Formula & Space group & System & Theory & Remark & Result & lab value \\
\hline
CdSe & No. 216 & cell parameters taken from CdS & PET-OMat-S (machine-learned potential) & - & bulk modulus 81 GPa & unstrained CdSe (P63mc): bulk modulus 53 GPa \\
Mo2AlCu & Pmm2 & at 8 GPa & PBEsol & - & lattice constant a 2.652 Å; lattice constant b 4.352 Å; lattice constant c 4.762 Å; density 8.533 g/cm³; mean distance to the nearest neighbour 2.570 Å; mean distance from the Al site to its 12 nearest neighbours 2.693 Å & - \\
ordered InSe₀.₅S₀.₅ & No. 31 & under biaxial strain of +1.6% in the (001) plane, other dimensions fixed & r2SCAN & - & calculated band gap 1.68 eV & - \\
InPd₂Sb & No. 123 & - & PET-OMat-S (machine-learned potential) & - & elastic constant C44 23.03 GPa; Poisson's ratio (Hill average) 0.438; longitudinal speed of sound in a polycrystal 3.520 km/s; transverse speed of sound in a polycrystal 1.169 km/s; elastic Debye temperature 148.6 K & - \\
N₂TaZr & No. 164 & - & PBEsol & - & density 10.95 g/cm³; mean distance to the nearest neighbour 2.235 Å; lattice constant a 3.000 Å; lattice constant c 5.844 Å; mean distance from the Ta site to its 6 nearest neighbours 2.203 Å & - \\
Li₂NbO₆Ta & No. 15 & - & PBEsol & - & electron effective mass 1.67 electron masses & - \\
CHf₅N₄ & No. 12 & - & PET-MAD-S 1.6 (machine-learned potential) & - & shear modulus (Hill average) 146.1 GPa; Young's modulus (Hill average) 360.0 GPa; Poisson's ratio (Hill average) 0.232; longitudinal speed of sound in a polycrystal 5.572 km/s; transverse speed of sound in a polycrystal 3.291 km/s; elastic Debye temperature 476.4 K & - \\
S₂Zr & No. 225 & - & WC & - & density of states within about 0.2 eV of the Fermi level 0.193 states/eV per atom; mean Fermi velocity 3.225 10⁵ m/s; energy relative to the P42/nmc structure 56.17 meV/atom & - \\
F₃In & No. 221 & under biaxial strain of -3% in the (110) plane & PBE & doubtful & hole mass (harmonic mean over directions) 2.774 m_e; energy relative to the unstrained cell 16.01 meV/atom & - \\
ordered Ge₁.₅Si₁.₅N₄ & No. 146 & -3.6% strain applied along the [0001] axis & MACE-MPA-0 (machine-learned potential) & - & energy relative to the unstrained cell 17.62 meV/atom; uniaxial stress, positive in tension -14.83 GPa & - \\
L12 Ga₃Sc & No. 221 & - & AM05 & doubtful & mean Fermi velocity 6.128 10⁵ m/s & - \\
Ba₃HfO₉Zr₂ & No. 65 & - & PBE & doubtful & hole mass (harmonic mean over directions) 1.152 m_e & - \\